{"formula": "SrMg₈Zn₄", "sg": "#12", "case": "neutral native magnesium interstitial, 26-atom supercell, referenced to the pure elements", "xc": "LDA", "remark": "doubtful: it includes the strain energy of another functional's geometry", "E_form [eV]": 0.7}
{"formula": "CdZn₇Se₂Te₆", "sg": "#25", "case": "neutral selenium vacancy (site 2 of 2), 32-atom supercell, referenced to the pure elements", "xc": "HSE06", "remark": "doubtful: it includes the strain energy of another functional's geometry", "E_form [eV]": 3.5}
{"formula": "Mg2Hg5Te7", "sg": "Cm", "case": "neutral Te vacancy (site 1 of 7), 42-atom cell, from the pure elements", "xc": "r²SCAN", "E_form [eV]": 2.5}
{"formula": "Zr6NO2", "sg": "Pnnm", "case": "neutral O vacancy, 36-atom cell, from the pure elements", "xc": "PBEsol", "E_form [eV]": 5.7}
{"formula": "MgB₂F₈", "sg": "#12", "case": "neutral fluorine vacancy (site 1 of 3), 33-atom supercell, referenced to the pure elements", "xc": "r2SCAN+D3(BJ)", "E_form [eV]": 6.8}
{"formula": "TiWSi", "sg": "#62", "case": "neutral silicon vacancy, 24-atom supercell, referenced to the pure elements", "xc": "r2SCAN+SOC", "E_form [eV]": 3.8}
{"formula": "SrPd₂In", "sg": "#166", "case": "neutral palladium vacancy, 32-atom supercell, referenced to the pure elements", "xc": "BEEF-vdW", "remark": "doubtful: it includes the strain energy of another functional's geometry", "E_form [eV]": 0.9}
{"formula": "TaP", "sg": "#109", "case": "neutral aluminum at an interstitial site, supercell size: 36 atoms, chemical potential limit: P-rich", "xc": "OFR2", "remark": "doubtful: it includes the strain energy of another functional's geometry", "E_form [eV]": 3.5}
{"formula": "Bi₂Sb₂S₃Te₃", "sg": "#12", "case": "neutral tellurium vacancy (6-fold site), 30-atom supercell, referenced to the pure elements", "xc": "r2SCAN+D3(BJ)", "E_form [eV]": 1.7}
{"formula": "Ag₂SiTe₃", "sg": "#14", "case": "neutral silicon vacancy, 24-atom supercell, referenced to the pure elements", "xc": "PBEsol+D3(BJ)", "remark": "doubtful: it includes the strain energy of another functional's geometry", "E_form [eV]": 1.6}
{"formula": "IrCuZn6", "sg": "Pmm2", "case": "neutral Ir-on-Zn antisite (site 3 of 4), 32-atom cell, from the pure elements", "xc": "PBEsol", "E_form [eV]": 0.2}
{"formula": "Ta₂V₃W", "sg": "#166", "case": "neutral vanadium vacancy, 24-atom supercell, referenced to the pure elements", "xc": "HSE06", "remark": "doubtful: it includes the strain energy of another functional's geometry", "E_form [eV]": 4.1}
{"formula": "HgZnTe₂", "sg": "#21", "case": "neutral tellurium vacancy (site 2 of 2), 24-atom supercell, referenced to the pure elements", "xc": "LDA", "remark": "doubtful: it includes the strain energy of another functional's geometry", "E_form [eV]": 2.9}
{"formula": "Hf₂SnGeO₈", "sg": "#47", "case": "neutral germanium-on-tin antisite defect, 48-atom supercell, referenced to the pure elements", "xc": "SevenNet-0 (machine-learned potential)", "E_form [eV]": 0.0}
{"formula": "Ta₄AlSi", "sg": "#124", "case": "neutral boron at an interstitial site, 24-atom supercell, referenced to the pure elements", "xc": "MACE-MPA-0 (machine-learned potential)", "E_form [eV]": 0.6}
{"formula": "Cd₄ZnS₄Se", "sg": "#8", "case": "neutral sulfur vacancy (site 3 of 4), 30-atom supercell, referenced to the pure elements", "xc": "r²SCAN", "E_form [eV]": 3.3}
{"formula": "Zn₄SnGeO₈", "sg": "#12", "case": "neutral tin-on-zinc antisite defect (6-fold site), 28-atom supercell, referenced to the pure elements", "xc": "r²SCAN", "E_form [eV]": 3.2}
{"formula": "KGa₃", "sg": "#22", "case": "neutral potassium vacancy (16-fold site), supercell size: 24 atoms, chemical potential limit: K-rich", "xc": "LDA", "E_form [eV]": 1.0}
{"formula": "In₂Ga₂Al₃Sb₇", "sg": "#1", "case": "neutral indium vacancy (site 1 of 2), 28-atom supercell, referenced to the pure elements", "xc": "r2SCAN+D3(BJ)-ATM", "remark": "doubtful: it includes the strain energy of another functional's geometry", "E_form [eV]": 3.0}
{"formula": "Sc₄InGa₃N₈", "sg": "#156", "case": "neutral gallium vacancy (site 2 of 3), 48-atom supercell, referenced to the pure elements", "xc": "PBEsol", "remark": "doubtful: the cell isn't fully relaxed", "E_form [eV]": 6.6}
{"formula": "Pb₅SnS₂Te₄", "sg": "#6", "case": "neutral lead-on-tellurium antisite defect (site 3 of 4), 24-atom supercell, referenced to the pure elements", "xc": "PBEsol", "remark": "doubtful", "E_form [eV]": 2.2}
{"formula": "CrFeCo2", "sg": "P4/mmm", "case": "neutral Fe vacancy, 32-atom cell, from the pure elements", "xc": "OFR2", "remark": "doubtful: it includes the strain energy of another functional's geometry", "E_form [eV]": 3.5}
{"formula": "RhHg₂", "sg": "#123", "case": "neutral mercury vacancy, supercell size: 24 atoms, chemical potential limit: Rh-rich", "xc": "PET-OMat-S (machine-learned potential)", "E_form [eV]": 1.5}
{"formula": "SrSbAsO₆", "sg": "#149", "case": "neutral native oxygen interstitial, 27-atom supercell, referenced to the pure elements", "xc": "HSE06", "remark": "doubtful: it includes the strain energy of another functional's geometry", "E_form [eV]": 1.7}